{"compound": "Sr(VO)2(PO4)2", "space_group": "Fdd2", "method": "r²SCAN+U", "effective density of valence states at 300 K [per cm³]": 1.5e+20, "distance to the next valence band of its spin [eV]": 0.00, "distance to the valence top of the other spin [eV]": 1.39}
{"compound": "PuClF2", "space_group": "Cmcm", "method": "DFT-r2SCAN", "effective density of valence states at 300 K [per cm³]": 1.5e+21, "distance to the next valence band of its spin [eV]": 0.00, "distance to the valence top of the other spin [eV]": 2.70}
{"compound": "ZnNiMnO(PO4)2", "space_group": "Pnma", "method": "r²SCAN+U", "effective density of valence states at 300 K [per cm³]": 3.7e+20, "distance to the next valence band of its spin [eV]": 0.00, "distance to the valence top of the other spin [eV]": 0.32}
{"compound": "LiCrV(PO4)2F2", "space_group": "P1", "method": "r²SCAN+U", "effective density of valence states at 300 K [per cm³]": 9.7e+19, "distance to the next valence band of its spin [eV]": 0.28, "distance to the valence top of the other spin [eV]": 1.05}
{"compound": "MgMn4O8", "space_group": "Imm2", "method": "r²SCAN+U", "effective density of valence states at 300 K [per cm³]": 1.9e+20, "distance to the next valence band of its spin [eV]": 1.44, "distance to the valence top of the other spin [eV]": 0.09}
{"compound": "K2FeCl2F2", "space_group": "C2/m", "method": "r²SCAN+U", "effective density of valence states at 300 K [per cm³]": 2.3e+21, "distance to the next valence band of its spin [eV]": 1.85, "distance to the valence top of the other spin [eV]": 0.89}
{"compound": "CsCaTiF6", "space_group": "C2/m", "method": "r²SCAN+U", "effective density of valence states at 300 K [per cm³]": 1.2e+21, "distance to the next valence band of its spin [eV]": 0.01}
{"compound": "HfVRhAl", "space_group": "F-43m", "method": "DFT-r2SCAN", "effective density of valence states at 300 K [per cm³]": 1.1e+19, "distance to the next valence band of its spin [eV]": 0.00, "distance to the valence top of the other spin [eV]": 0.44}